Compound & Space group & Method & Result \\
\hline
Hf$_2$Ni$_2$Zn & P4/mbm & r2SCAN & C$_{11}$ 212 GPa; C$_{12}$ 109 GPa; C$_{13}$ 129 GPa; C$_{33}$ 202 GPa; C$_{44}$ 61.1 GPa; C$_{66}$ 66.4 GPa \\
Bi$_3$BS$_6$ & Cmc2$_1$ & r2SCAN & C$_{11}$ 90.5 GPa; C$_{12}$ 25.7 GPa; C$_{13}$ 58.7 GPa; C$_{22}$ 67.9 GPa; C$_{23}$ 49.4 GPa; C$_{33}$ 93.7 GPa \\
Ba4Ti11O26 & P1 & r2SCAN & C$_{45}$ -0.2 GPa; C$_{46}$ -0.2 GPa; C$_{56}$ 6.0 GPa \\
YNi$_5$Zn$_7$ & Imm2 & r2SCAN & C$_{44}$ 30.3 GPa; C$_{55}$ 40.6 GPa; C$_{66}$ 56.9 GPa \\
TlRe3S4Cl2 & P-1 & r2SCAN+rVV10 & C$_{44}$ 12.3 GPa; C$_{55}$ 12.4 GPa; C$_{66}$ 13.6 GPa; C$_{14}$ 0.5 GPa; C$_{15}$ -0.4 GPa; C$_{16}$ -2.1 GPa \\
V2I3Br & C2/m & r2SCAN+U+rVV10 & C$_{46}$ -7.3 GPa \\
Y3Pd3InAl2 & Amm2 & r2SCAN & C$_{11}$ 112 GPa; C$_{12}$ 94.8 GPa; C$_{13}$ 94.9 GPa; C$_{22}$ 133 GPa; C$_{23}$ 65.0 GPa; C$_{33}$ 139 GPa \\
CoTa$_3$S$_6$ & P6$_3$22 & r2SCAN & C$_{11}$ 231 GPa; C$_{12}$ 64.0 GPa; C$_{13}$ 34.9 GPa; C$_{33}$ 131 GPa; C$_{44}$ 52.3 GPa \\
La$_3$IrGa$_3$Ge$_2$ & P$\bar{6}$2m & r2SCAN & C$_{11}$ 105 GPa; C$_{12}$ 57.6 GPa; C$_{13}$ 56.5 GPa; C$_{33}$ 173 GPa; C$_{44}$ 66.1 GPa \\
Fe$_2$Al$_{13}$ & P$\bar{1}$ & r2SCAN & C$_{24}$ 0.8 GPa; C$_{25}$ -1.0 GPa; C$_{26}$ 1.6 GPa; C$_{34}$ -0.6 GPa; C$_{35}$ 11.2 GPa; C$_{36}$ 4.8 GPa \\
NaC$_3$O$_3$N$_3$H$_3$Cl & P6$_3$/mmc & r2SCAN & C$_{11}$ 88.7 GPa; C$_{12}$ 52.5 GPa; C$_{13}$ 8.5 GPa; C$_{33}$ 35.1 GPa; C$_{44}$ 3.7 GPa \\
NiSi$_4$P$_4$ & P1 & r2SCAN & C$_{11}$ 173 GPa; C$_{12}$ 51.8 GPa; C$_{13}$ 71.4 GPa; C$_{22}$ 219 GPa; C$_{23}$ 40.8 GPa; C$_{33}$ 172 GPa \\